Calculated properties

| compound | system | functional | remark | reaction energy (each species adsorbed separately) [eV] |
|---|---|---|---|---|
| surface reaction RuO(Me-amd)(ads) → Ru(Me-amd)(ads) + O(ads) on Ru(0001) | Me-amd: N,N'-dimethylacetamidinate | RPBE//rev-vdW-DF2 | this method puts whole depositions too far uphill | -0.32 |